compound, symmetry, functional, bandwidth of hyperbolic dispersion [eV], avg. Im ε_inter for λ from 800 to 2500 nm
CaZnIn3, I4mm, r2SCAN, 0.34, 24
Ba₂AuAl₄Si₃, P4̄m2, r2SCAN, 0.18, 32
Cu5Zn7In, Imm2, r2SCAN, 0.00, 91
BaNi5InP2, P4/mmm, r2SCAN, 0.00, 22
NaLaPd₂In₄, Amm2, r2SCAN, 0.00, 39
LaMg4Pd2, P42/mnm, r2SCAN, 0.00, 43
Fe6Si, R-3m, r2SCAN, 0.00, 33
Hf₂Zr₇, P6̄2m, r2SCAN, 0.00, 47
Mg₃Zr₂, R3̄m, r2SCAN, 0.00, 71
Ca₃Ir, Cmcm, r²SCAN+rVV10, 0.00, 24
La2MgNi4Sn3, P-4m2, r2SCAN, 0.00, 29
LaAlSn₂, P4/mmm, r2SCAN, 0.00, 59
CaAgGa₃, Cmcm, r2SCAN, 0.00, 38
IrPd₃In₄, P4/mmm, r2SCAN, 0.00, 19
ZnGa₄Al, C2/c, r2SCAN, 0.00, 113
Mg₂Rh₅GaP₂, P4/mbm, r2SCAN, 0.00, 33
Y2AlS, Cmcm, r2SCAN, 0.00, 29
Hf₄GeC₂Bi, P6̄m2, r2SCAN, 0.00, 30
Rh₄PtZn₅, P4/mmm, r2SCAN, 0.00, 21
Ca₂LaPt₃, Cmmm, r2SCAN, 0.00, 17
La₂Mg₃Al, R3̄m, r2SCAN, 0.00, 44
Mg4Cu3Ag, P4/mmm, r2SCAN, 0.00, 16
Pd5Al2, Ibam, r2SCAN, 0.00, 38
Sr₃Cu₄Zn₇, C2/m, r2SCAN, 0.00, 30